Computed values

Q: What does PBE0-D3(BJ)//ωB97X-D3(BJ) give for the gas-phase silylation NiCp(NO) + SiH4 → Ni(SiH3)(NO) + CpH (remark: not checked against measurements; spin-contaminated)?
A: The molar reaction enthalpy Δ<sub>r</sub>H at T = 298 K is 179.1 kJ mol⁻¹.

Task: estimate the PBE0-D3(BJ)//ωB97X-D3(BJ) result for the gas-phase abstraction Ni(Me-amd)2 + CH3 → Ni(CH3NC(CH2)NCH3)(Me-amd) + CH4 (Me-amd: N,N'-dimethylacetamidinate) (remark: the same calculation in ωB97M-V missed its lab check on transition metals' reaction enthalpies).
Answer: molar reaction enthalpy Δ<sub>r</sub>H at T = 298 K -39.5 kJ mol⁻¹

Task: estimate the CCSD(T)//ωB97X-D3(BJ) result for the formation of RuOCl4 and N2 from RuCl4 and N2O by gas-phase O-atom transfer (remark: the same calculation in ωB97M-V missed its lab check on transition metals' reaction enthalpies; a ground state's spin is unsure).
Answer: molar reaction enthalpy Δ<sub>r</sub>H at T = 298 K -183.9 kJ mol⁻¹

Q: What does CCSD(T)//ωB97X-D3(BJ) give for the gas-phase proton-transfer reaction RhCl3 + CH3CH2OH → Rh(CH3CH2O)Cl2 + HCl (remark: the same calculation in ωB97M-V missed its lab check on transition metals' reaction enthalpies; a ground state's spin is unsure)?
A: The molar reaction enthalpy Δ<sub>r</sub>H at T = 298 K is -1.1 kJ mol⁻¹.

Task: estimate the PW6B95-D3(BJ)//ωB97X-D3(BJ) result for the gas-phase protolysis TaCp(CO)4 + N<sub>2</sub>H<sub>4</sub> → Ta(NH<sub>2</sub>NH)(CO)<sub>4</sub> + CpH (remark: the same calculation in ωB97M-V missed its lab check on transition metals' reaction enthalpies).
Answer: molar reaction enthalpy Δ<sub>r</sub>H at T = 298 K 131.2 kJ mol⁻¹

Task: estimate the ωB97M-V//ωB97X-D3(BJ) result for the gas-phase protolysis MoH2(EtCp)2 + HI → MoH(EtCp)2I + H2 (remark: this method missed its lab check on transition metals' reaction enthalpies).
Answer: molar reaction enthalpy Δ<sub>r</sub>H at T = 298 K -80.4 kJ mol⁻¹, Gibbs free energy change for the reaction at 100 °C and 1 bar -67.3 kJ mol⁻¹, Gibbs free energy change for the reaction at 200 °C and 1 bar -63.7 kJ mol⁻¹, Gibbs free energy change for the reaction at 300 °C and 1 bar -60.3 kJ mol⁻¹ and Gibbs free energy change for the reaction at 400 °C and 1 bar -57.0 kJ mol⁻¹

Task: estimate the ωB97M-V//ωB97X-D3(BJ) result for the gas-phase insertion Al(CH3CH(CH3)O)(CH3)2 + SiHCl → Al(CH3CH(CH3)O)(SiHClCH3)(CH3).
Answer: molar reaction enthalpy Δ<sub>r</sub>H at T = 298 K -179.0 kJ mol⁻¹, Gibbs free energy change for the reaction at 100 °C and 1 bar -107.7 kJ mol⁻¹, Gibbs free energy change for the reaction at 200 °C and 1 bar -88.1 kJ mol⁻¹, Gibbs free energy change for the reaction at 300 °C and 1 bar -68.6 kJ mol⁻¹ and Gibbs free energy change for the reaction at 400 °C and 1 bar -49.1 kJ mol⁻¹

Task: estimate the CCSD(T)//ωB97X-D3(BJ) result for the gas-phase insertion Ta(CH3)3Cl2 + GeH2 → Ta(GeH2CH3)(CH3)2Cl2 (remark: the same calculation in ωB97M-V missed its lab check on transition metals' reaction enthalpies).
Answer: molar reaction enthalpy Δ<sub>r</sub>H at T = 298 K -175.6 kJ mol⁻¹

Q: What does PBE0-D3(BJ)//ωB97X-D3(BJ) give for the gas-phase ligand exchange Co(Me-amd)2 + BH3 → CoH(Me-amd) + BH2N(C(CH3)(NCH3))(CH3) (Me-amd: N,N'-dimethylacetamidinate) (remark: not checked against measurements)?
A: The molar reaction enthalpy Δ<sub>r</sub>H at T = 298 K is -19.6 kJ mol⁻¹.

Q: What does PW6B95-D3(BJ)//ωB97X-D3(BJ) give for the gas-phase abstraction RhH(CO)4 + Br → Rh(CO)4 + HBr (remark: the same calculation in ωB97M-V missed its lab check on transition metals' reaction enthalpies)?
A: The molar reaction enthalpy Δ<sub>r</sub>H at T = 298 K is -88.8 kJ mol⁻¹.

Q: What does CCSD(T)//ωB97X-D3(BJ) give for the formation of Co(SiClF<sub>2</sub>)Cl from CoCl<sub>2</sub> and SiF<sub>2</sub> via gas-phase insertion (remark: the same calculation in ωB97M-V missed its lab check on transition metals' reaction enthalpies; a ground state's spin is unsure)?
A: The molar reaction enthalpy Δ<sub>r</sub>H at T = 298 K is -87.3 kJ mol⁻¹.

Task: estimate the PBE0-D3(BJ)//ωB97X-D3(BJ) result for the gas-phase silylation CuI + SiH2Cl2 → Cu(SiHCl2) + HI (remark: not checked against measurements).
Answer: molar reaction enthalpy Δ<sub>r</sub>H at T = 298 K 94.3 kJ mol⁻¹